DFT results

crystal  symmetry  system  theory  remark  result
Ir4MgSr2Ge3  P-4m2, no. 115  magnesium-site zinc, 1 out of 4  r2SCAN+SOC  doubtful: it includes the strain energy of another functional's geometry  substitution energy 0.08 eV
Sb2Ga2STe3Se2  Cm  -  PET-MAD-S 1.6 (machine-learned potential)  doubtful: it includes the strain energy of another functional's geometry  mixing energy relative to Sb2Ga2SSe5 and Sb2Ga2STe5 in the Cm structure 17.92 meV/atom
Y6Rh5Cu  Cmmm  (010) surface, 7.2 Å film  DFT-LDA  doubtful: it includes the strain energy of another functional's geometry  surface energy γ 1.65 J m⁻²
Al4Co2Sc3  P-6, no. 174  -  PBEsol+DMFT  -  maximum long-time d-shell magnetic moment in the paramagnetic phase 0.374 μ_B; largest instantaneous d-shell magnetic moment 1.422 μ_B
LaH2Cl  R-3m, no. 166  nanosheet, 1L nanosheet  DFT-LDA  doubtful: it includes the strain energy of another functional's geometry  E_form -1.37 eV per atom
Ta2ZrMgO8  P2, no. 3  oxygen-site nitrogen (site 2 of 4), 1 out of 16  DFT (PBEsol)  doubtful: differences from other cells or methods may come from unequal k-meshes, smearings or other settings  maximum local spin moment 0.591 μ_B
(100) Mo3Ti2 surface  C2/m, no. 12  film thickness 19.0 Å  r2SCAN meta-GGA  -  WF 3.46 eV
(100) β-silver aluminium oxide surface  -  film thickness 13.4 Å  DFT (PBEsol)  -  surface energy γ 1.16 J m⁻²
Pd12ZrSc3  P4/mmm, no. 123  scandium-site tantalum (site 2 of 2), 1 out of 6  DFT (PBEsol)  -  electronic density of states near the Fermi level (within about 0.4 eV) 0.435 states/eV per atom
Ta2NiF12  P-1, no. 2  nanosheet, 1L nanosheet  r2SCAN+rVV10  -  VBM depth below vacuum 8.53 eV
TiSi7C8  Cm, no. 8  -  HSE06 hybrid DFT  -  calculated largest energy gap near the Fermi level 2.516 eV; calculated energy separation between the highest filled and lowest empty states 2.516 eV
MgSn7O8  Amm2  sheet, 1 layer  rev-vdW-DF2  -  E_form -1.49 eV per atom
(11-20) AlGaTi4N2 surface  P-6m2, no. 187  film thickness 7.4 Å  DFT (PBEsol)  -  electronic density of states near the Fermi level (within about 0.2 eV) 0.623 states/eV per atom
AlCu2Ba  -  (10-10)-oriented slab, thickness ≈ 7 Å, indices referred to the ordered cell  DFT (PBEsol)  -  WF 3.17 eV
(0001) Pd2Se3 surface  R-3c, no. 167  film thickness 8.2 Å  DFT-LDA  -  electronic density of states near the Fermi level (within about 0.4 eV) 0.759 states/eV per atom
TiCsO6I  P312, no. 149  -  HSE06 hybrid DFT  -  calculated largest energy gap near the Fermi level 3.796 eV; calculated energy separation between the highest filled and lowest empty states 3.796 eV